DFT results

intermetallic RbZnSn$_{3}$ (Cmcm) | r²SCAN+rVV10 | net moment: 0.00 μB per atom
lanthanum iridium selenide La$_{4}$IrSe$_{3}$ (Cmmm) | r²SCAN+rVV10 | net moment: 0.00 μB per atom
zinc-blende MgTe | hybrid DFT (HSE06) | net moment: 0.00 μB per atom
ZnSb$_{2}$F$_{8}$ (C2/m) | r²SCAN+rVV10 | net moment: 0.00 μB per atom